First-principles data

Compound	Space group	Method	Average distance from the In site to its 4 nearest neighbors [Å]
In3BN4	Pm	PBEsol	2.136
ordered InP0.75Sb0.25	Cm	PBEsol	2.617